DFT results

1. PtAu5 (space group Cmmm), -2.4% biaxial strain in the (100) plane: PBEsol computed band-gap energy 0.00 eV
2. Na6Al2AsP3 (space group Cm): HSE06 computed band-gap energy 2.05 eV
3. HfTiN2O (space group I4mm): r2SCAN0+SOC computed band-gap energy 3.12 eV
4. Cu2Al (space group I4/mmm): HSE06 computed band-gap energy 0.00 eV
5. c-BN: HSE06 computed band-gap energy 5.90 eV; vs experiment: band gap = 6.5 eV (cubic, 300 K)
6. SrLaAu2P2 (space group P-3m1), -2.4% uniaxial strain along [11-20]: HSE06 computed band-gap energy 0.00 eV
7. SrBiBS4 (space group C2/m), +2.4% biaxial strain in the (100) plane: MS1 computed band-gap energy 2.13 eV
8. Ca2La4Sn2ON (space group I4/mmm): PBEsol computed band-gap energy 0.00 eV
9. ScCoSi (space group P4/nmm), on the lattice of LuCoSi: WC computed band-gap energy 0.00 eV
10. Al4CO4 (space group Cmc2_1): DD-RSH-CAM computed band-gap energy 6.71 eV
11. Hg2SnGeP4 (space group I-4): PBE0-1/3 computed band-gap energy 1.83 eV
12. geikielite (MgTiO3) (space group R-3): DD-PBE0 computed band-gap energy 5.84 eV; vs experiment: band gap = 3.7 eV (geikielite)
13. Nb3W2Mo2 (space group R-3m): HSE06 computed band-gap energy 0.00 eV
14. MgZnS2 (space group Cm): r2SCAN+D4 computed band-gap energy 3.30 eV
15. BeCd2SeTe2 (space group Imm2): evGW@r2SCAN computed band-gap energy 2.16 eV
16. SrCaNI (space group P-3m1), -1.5% biaxial strain in the (0001) plane, other dimensions held: AM05 computed band-gap energy 2.12 eV
17. Pt8AgAu (space group P2/m): PBEsol+SOC computed band-gap energy 0.00 eV
18. Ti2CuAl2 (space group I4mm): PBEsol computed band-gap energy 0.00 eV
19. Ag2Na3H5 (space group C2/m), on the lattice of K2Na3H5: GW (G₀W₀@r2SCAN) computed band-gap energy 2.57 eV
20. TiPdPtGa (space group F-43m): r2SCAN computed band-gap energy 0.00 eV
21. SrPb2SnTe4 (space group P4/mmm): mBEEF computed band-gap energy 0.85 eV
22. Li2GeSSe2 (space group Imm2): HSE06 computed band-gap energy 1.21 eV
23. K2H2I3Br (space group P3m1): PBEsol computed band-gap energy 3.96 eV
24. ZrWMoN2 (space group Cc): LAK computed band-gap energy 0.00 eV
25. Ti2B (space group R3m): HISS computed band-gap energy 0.00 eV
26. wurtzite CdSe, at 0.5 GPa: TASK computed band-gap energy 2.04 eV; vs experiment: CdSe (P63mc) at ambient pressure: band gap = 1.74 eV (300 K)
27. Sr4SnTe5 (space group I4/mmm), +0.75% uniaxial strain along [001]: HSE06 computed band-gap energy 1.21 eV
28. HfTeF2 (space group R3m): PBEsol computed band-gap energy 1.31 eV
29. W5Ta4 (space group C2/m): r2SCAN computed band-gap energy 0.00 eV
30. La6BiAsO12 (space group R-3): vdW-DF-cx computed band-gap energy 2.40 eV
31. GeSiO4 (space group Cmmm), on the lattice of SnSiO4: HSE06 computed band-gap energy 3.05 eV
32. PtGe2 (space group Pnnm), -1% biaxial strain in the (001) plane: HISS computed band-gap energy 0.00 eV; vs experiment: unstrained PtGe2 (Pnnm): band gap = 0 eV (metallic, no gap)